## ScAl3 [Pm-3m], Zr incorporated on the Sc sublattice
RPBE on r²SCAN geometries results
remark: not checked against measurements
solution energy of Zr relative to bulk Zr and bulk Sc: -0.15 eV

## Ti3AlC(001)/a-HfO2/Ti3AlC(001) stack, O atom (bonded to 4 Hf at 2.02 to 2.56 Å; 3.6 Å from the defect's centre; 3.3 Å into the amorphous HfO2 from the electrode's outer plane) at an O vacancy (3.8 Å into the amorphous HfO2 from the electrode's outer plane) in a stack
LAK ΔSCF on r²SCAN geometries results
remark: atoms' shifts narrowly missed their lab check; one small model of the interface; the stack's own moments are left out; the shift's zero is unsure by a few tenths of an eV
O 1s CLS vs. the mean BE 3–5.5 Å from the metal in defect-free a-HfO2: -0.15 eV

## diffusion of the Ti self-interstitial along the (011) twin boundary in C54 TiSi2, with a the shortest axis and c the longest
DFT-PBEsol results
remark: not checked against measurements; a path might leave an antisite behind
migration barrier in the easiest direction minus the bulk's, plus the segregation energy: -1.66 eV

## Mn monomer on Ag(110)
transition-state theory on RPBE with r²SCAN+rVV10's prefactor results
remark: the same calculation in r2SCAN+rVV10 missed its lab check on barriers
hopping rate per path in the easiest direction at 25 °C: 4.1e+09 s⁻¹
hopping rate per path in the easiest direction at 100 °C: 1.4e+10 s⁻¹
hopping rate per path in the easiest direction at 250 °C: 5.7e+10 s⁻¹

## the reaction Hf(cyclo[C(CH2)CHCHCHCH])(MeCp)* → Hf(MeCp)* + cyclo[C(CH2)CHCHCHCH]* on Si-terminated HfSi(210) (axes b < c < a)
r²SCAN+rVV10//rev-vdW-DF2 results
remark: this method puts whole depositions too far uphill; an adsorbate's ring lies on the surface, and has nearly left its metal
ΔE_rxn (species adsorbed separately): 0.45 eV

## GaAlSb2 [P-4m2], Cr on Ga's site, an ordered alloy
DFT-HSE06 results
remark: spin-orbit coupling matters here, and is left out; less sure for a partly filled d or f shell; a charge may not be stable; this method missed its lab check
E(−/2−) - E_VBM: 1.05 eV
E_CBM - E(−/2−): 0.04 eV

## amorphous ternary oxide containing indium and gallium in a mole ratio of 2 to 1, In atom (bonded to 5 O at 2.07 to 2.53 Å), defect-free, quenched sample 4
r²SCAN with semicore states results
remark: such values missed their lab check, which had only other elements; a learned potential made the glass
¹¹⁵In C_Q: 142 MHz

## m-HfO2, interstitial Ir atom, charge 0, spin 1/2, about C1 symmetry, nucleus: O with 3 Hf at 2.13 to 2.22 Å and 1 Ir at 2.15 Å, 2.15 Å from the atom with the most spin
DD-PBE0 on HSE06 geometries results
remark: this charge is never the stable one
a_iso(¹⁷O): -45.3 MHz
anisotropic part b of the ¹⁷O hyperfine interaction (A∥ = a_iso + 2b): -21.7 MHz
¹⁷O NQCC: -3.67 MHz
local spin population from Voronoi analysis: 0.127 electrons

## reactant complex of the gas-phase reaction Hf(N(CH3)2)3Cp + HOSiH2OSiH2OH → Hf(OSiH2OSiH2OH)(N(CH3)2)2Cp + HN(CH3)2, singlet; path: direct proton transfer from the second OH; second reactant: a molecular model of a pair of neighbouring silanols; surface modeled: silica
PBE0-D3(BJ)//ωB97X-D3(BJ) results
remark: not checked against measurements
enthalpy change from the free reactants at 298 K: -76.6 kJ/mol

## W [Im-3m], randomly placed Sb atoms on W sites, 3.0 per 100 lattice sites
r²SCAN on PBEsol geometries results
approximate relative contribution of tungsten to the PDOS at EF: 99 %
approximate relative contribution of antimony to the PDOS at EF: 1 %

## reaction of the F⁻ anion with Ti(OH)3–OTi(OH)3 (model compound for TiO2) that cleaves the Ti–O linkage in water, 6 further explicit waters, etchant at 1 mol/L, an alternative to the lowest path found, a path on which the metal first binds the new group
r²SCAN-D4/SMD//B3LYP-D4 results
remark: this method missed its lab check; the metal has fewer neighbors than in many solids, so may react far more easily than its film; the metal may hold too few waters; ωB97M-V's barriers on metals are below measured ones; forms with a further bridge, which can be much lower, were left out
maximum Gibbs energy rise from the reactants or any minimum to a later transition state at 25 °C: 42.6 kJ/mol

## MoC [P-6m2], Si incorporated on the Mo sublattice, rich limits set by the pure elements or spontaneous vacancies, ignoring other compounds
RPBE on r²SCAN geometries results
remark: not checked against measurements
defect formation energy of dissolved Si, Mo-rich chemical potentials, bulk Si reference: 3.87 eV
defect formation energy of dissolved Si, C-rich chemical potentials, bulk Si reference: 3.51 eV